Computed values

orthorhombic SrGa2Al (Pnma), Si_Al defect, 1 out of 8 by HSE06 hybrid DFT → density of states within about 0.4 eV of the Fermi level 0.223 states/eV per atom
monoclinic CaNiSi2 (C2/c), Pb_Si defect (4-fold site), 1 out of 16 by r2SCAN+rVV10+SOC → density of states within about 0.4 eV of the Fermi level 0.394 states/eV per atom